Calculations on Ba3CrSn2O9 in C2/m with r2SCAN+U yield a hole mass (along b) of 2.7 m_e, a hole mass (along c) of 7.3 m_e and a hole mass (along a) of 17 m_e. Calculations on RbGaBiH in P3m1 with r2SCAN+rVV10 yield a hole mass (in the ab plane) of 0.24 m_e and a hole mass (along c) of 6.8 m_e. Calculations on Rb3SrCa2Cl9 in P-3m1 with r2SCAN+rVV10 yield a hole mass (in the ab plane) of 2.4 m_e and a hole mass (along c) of 2.7 m_e. With r2SCAN+U+rVV10, we obtain for MnSn5Br12 in C2/m a hole mass (at 6° from a) of 1.5 m_e, a hole mass (along b) of 1.9 m_e and a hole mass (at 6° from the normal to the ab plane) of 4.6 m_e.